NaLi3TiSe4 (space group P-43m, No. 215) was studied in HSEsol, where its cell volume per atom equals 25.4 Å³ per atom.
zinc silicate phase II was studied in PBE, where its K_0 equals 133 GPa.
sodium chromite (NaCrO2) (space group I-4, No. 82) (element: Cr) was studied in PBEsol+U+V (U and V by linear response), where its largest magnetic moment on any atom calculated with PBEsol+U+V equals 3.01 μB.
KLYF (KLiYF5) (space group P2_1/c, No. 14) was studied in HSE06, where its calculated E_g (direct) equals 9.57 eV.